* a free-standing (101) film of 8 cation layers cut from polar orthorhombic (Pca21) ZrO2, polar axis c, with 1 × (O replaced by N on the positive face and H⁺ added on the negative face) per 37 Å² cell: r2SCAN+rVV10 (remark: not checked against measurements) surface stress along the cell's 5.06 Å edge (positive if tensile) -2.43 N/m, surface stress perpendicular to the cell's 5.06 Å edge (positive if tensile) 2.50 N/m, magnitude of the shear surface stress along the cell's 5.06 Å edge 0.12 N/m
* freestanding Hf0.5Zr0.5O2 membrane with (100) faces and 6 cation layers, derived from the antipolar orthorhombic Pbca polymorph, indexed on a 10.0 × 5.2 × 5.1 Å cell, Hf and Zr in alternate planes, with 1 × (O replaced by 2 F) on each face per 27 Å² cell: r2SCAN+rVV10 (remark: not checked against measurements) surface stress along the cell's 5.06 Å edge (positive if tensile) -1.26 N/m, surface stress perpendicular to the cell's 5.06 Å edge (positive if tensile) 0.71 N/m, magnitude of the shear surface stress along the cell's 5.06 Å edge 0.00 N/m